DFT results

Compound  Symmetry  Case  Theory  Remark  m_e* [m0]  experiment
beta-silicon nitride  P6₃/m  biaxially strained by +1% in the (11-20) plane  LDA  -  0.49  Si3N4 (amorphous): electron mass 0.5 m_e (film, approximate value)
Janus SnSSe  P3m1  biaxially strained by -1% in the (0001) plane  PBEsol+D3(BJ)  -  0.26  -
LaH₂F  P4/mmm  -  PBEsol  -  0.91  -
Y₃Al₂InN₆  P31m  -  PBEsol  -  0.23  -
PbSnO₂  -  2D form, +1% in-plane uniaxial strain perpendicular to the shortest lattice vector  PBE  -  0.50  -
Sc₂CaHfO₆  R-3  pressurized to 3 GPa  PBEsol  doubtful  1.40  -
Sr₂TiHfO₆  P4mm  -  PBE  -  0.65  -
GeBiSbTe4  -  sheet, +0.5% biaxial strain in its plane  PBEsol  doubtful: the gap is so narrow that the bands may be inverted  0.09  -
MgZnSn₂O₆  R3  -  PBE  -  0.23  -
3C-silicon carbide  -  uniaxial [110] strain of -0.75%  WC  -  0.29  unstrained SiC (3C, F-43m): electron mass 0.32 m_e (conductivity)
ScInSi₂O₇  C2  +2% biaxial (010) strain at constant perpendicular cell length  PBE  -  0.52  -
CdZnSnGeO₆  R3  applied [0001]–[1-100] shear of +1.8%  PBE  -  0.18  -
HfTi₃O₈  P2/m  biaxially strained by -0.5% in the (001) plane  GFN1-xTB (tight binding)  -  1.42  -
zirconium orthosilicate (ZrSiO₄)  Pmn2₁  -  SCAN  doubtful: the result may have an error that comes from the set-up or the analysis  1.12  -
rutile hafnia  P4₂/mnm  biaxially strained by -0.8% in the (001) plane  PBEsol  -  0.74  -
In4TeSe2S  P3m1  -  PBE+D3(BJ)  doubtful: the gap is so narrow that the bands may be inverted  0.06  -